Simulation summary

| Crystal | Symmetry | System | Theory | Remark | Result | measured |
|---|---|---|---|---|---|---|
| α-Si3N4 | P31c | B on N's site, on the 2a site with 3 Si neighbours at a mean 1.73 Å | G0W0@r2SCAN + r2SCAN relaxation energies | the host's gap may be too narrow; not converged with the cell's size; not checked against measurements | charge-state transition level (+1/0) referenced to the VBM 0.70 eV; charge-state transition level (0/-1) referenced to the VBM 4.38 eV; charge-state transition level (-1/-2) referenced to the VBM 5.29 eV | - |
| 4H-silicon carbide | P6₃mc | substitutional Cu on the Si site, on the hexagonal site of Si, net spin 2 μB at charge -1 and 1 μB at charge -2 | r2SCAN | this method missed its lab check | charge-state transition level (-1/-2) referenced to the VBM 1.64 eV; charge-state transition level (-1/-2) under the CBM 0.97 eV | - |
| monoclinic zirconium dioxide | - | missing O atom complexed with substitutional Ge on the Zr site, in its lowest form at each charge | DD-r2SCAN | its two charges lie on unlike sites or axes; not checked against measurements | charge-state transition level (+2/0) referenced to the VBM 3.55 eV; rate of change with pressure of ET − EV for the (+2/0) level 20 meV/GPa; d[EC − ε(+2/0)]/dP -18 meV/GPa | - |
| alpha-quartz silica | P3₂21 | Fe at an interstitial site, net spin 3 μB at charge -1 and 2 μB at charge -2, in a metastable form at charge -2 | DD-r2SCAN | - | charge-state transition level (-1/-2) referenced to the VBM 9.46 eV; charge-state transition level (-1/-2) under the CBM 1.12 eV | - |
| orthorhombic ordered Hf₀.₅Zr₀.₅O₂ | Cmmm | B at an interstitial site | r2SCAN with HSE06 band edges | a lower state may be missing; the carriers may be the host's own; a charge may not be stable; the host's gap may be too narrow; the carriers probably lie mostly on the host's atoms | charge-state transition level (-3/-4) referenced to the VBM 4.81 eV; charge-state transition level (-3/-4) under the CBM 0.49 eV | - |
| monoclinic hafnia | P2₁/c | substitutional Bi on the Hf site, in its lowest form at each charge | DD-r2SCAN | not checked against measurements | charge-state transition level (+1/-1) referenced to the VBM 2.53 eV; rate of change with pressure of ET − EV for the (+1/-1) level 34 meV/GPa; d[EC − ε(+1/-1)]/dP -27 meV/GPa | - |
| 2H-molybdenum disulphide | P6₃/mmc | substitutional Er on the Mo site | HSE06 | not checked against measurements; 4f levels left out | charge-state transition level (-1/-2) referenced to the VBM 0.87 eV; charge-state transition level (-1/-2) under the CBM 0.58 eV | - |
| single W interstitial in the interior of a freestanding, 4% biaxially tensile-strained 2H-WS₂ monolayer | - | - | HSE06 | a charge is only barely stable; such values missed their lab check | charge-state transition level (+1/0) referenced to the VBM 0.05 eV; charge-state transition level (+1/0) under the CBM 1.33 eV; (+1/0) charge transition level relative to the vacuum level -5.84 eV | - |
| amorphous InGaZnO₄ (quenching rate = 3 K/ps) with one O atom replaced by N | - | at an O site originally bonded to Zn at 1.99 Å, In at 2.03 Å, In at 2.05 Å | r2SCAN | a learned potential made the glass; not checked against measurements, and a related check on crystals missed; one site in one model | charge-state transition level (+1/-1) referenced to the VBM 0.73 eV | - |
| free-standing 2H-phase WSe2 monolayer with one Se atom replaced by N2 | - | - | r2SCAN+rVV10 + SOC | the same atoms are lower as another defect; such values missed their lab check | charge-state transition level (+1/0) referenced to the VBM -0.18 eV; charge-state transition level (+1/0) under the CBM 1.59 eV; (+1/0) charge transition level relative to the vacuum level -5.27 eV; charge-state transition level (0/-1) referenced to the VBM 1.57 eV; charge-state transition level (0/-1) under the CBM -0.16 eV; (0/-1) charge transition level relative to the vacuum level -3.52 eV | - |
| Mo-substitutional P in freestanding ML 2H-MoTe₂ | - | - | r2SCAN+rVV10 + SOC | such values missed their lab check | charge-state transition level (-1/-2) referenced to the VBM 1.60 eV; charge-state transition level (-1/-2) under the CBM -0.57 eV; (-1/-2) charge transition level relative to the vacuum level -3.34 eV | - |
| wurtzite AlN | P63mc | B on Al's site next to Li on Al's site, in its lowest form at each charge | HSE06 | not checked against measurements | charge-state transition level (-1/-2) referenced to the VBM 2.05 eV; rate of change with pressure of ET − EV for the (-1/-2) level -1 meV/GPa; d[EC − ε(-1/-2)]/dP 45 meV/GPa | - |
| gallium nitride | - | substitutional Si on the N site, net spin 1 μB at charge +2 and 2 μB at charge +1, in a metastable form at charge +2 | HSE06 | one charge is never the lowest (negative U); the same atoms are lower as another defect | charge-state transition level (+2/+1) referenced to the VBM 0.42 eV; charge-state transition level (+2/+1) under the CBM 2.79 eV | GaN (P63mc): defect level below the conduction band = 29 meV, or 0.029 eV (for Si, donor, from zero-field 1s-2p transition energy taken as 3/4 of binding energy, magneto-optical 1s-2p+ absorption) |
| c-boron nitride | - | substitutional Ge on the B site | HSE06 + a hydrogenic model with r2SCAN's band mass | the host's gap may be too narrow; this method missed its lab check | charge-state transition level (+1/0) referenced to the VBM 5.68 eV; charge-state transition level (+1/0) under the CBM 0.11 eV | - |
| Si on Mo's site in free-standing monolayer 2H-MoSe2 | - | - | rev-vdW-DF2 | such values missed their lab check | charge-state transition level (+1/0) referenced to the VBM -0.06 eV; charge-state transition level (+1/0) under the CBM 1.55 eV; (+1/0) charge transition level relative to the vacuum level -5.59 eV; charge-state transition level (0/-1) referenced to the VBM 0.83 eV; charge-state transition level (0/-1) under the CBM 0.67 eV; (0/-1) charge transition level relative to the vacuum level -4.71 eV | - |